Calculated properties

We ran r2SCAN+SOC on Pb2ErNbO6 in Fm-3m, No. 225 and found that its net spin moment is 0.30 μB per atom.